Simulation summary

- Ru₃Pt₅ in P4/mmm, (110) face, 9.6 Å thick film: DFT-LDA (remark: doubtful: it includes the strain energy of another functional's geometry) surface energy γ 3.0 J/m^2
- VCr2 in I4/mmm, (001) surface, 12.9 Å film: DFT-LDA (remark: doubtful: it includes the strain energy of another functional's geometry) surface energy γ 4.3 J/m^2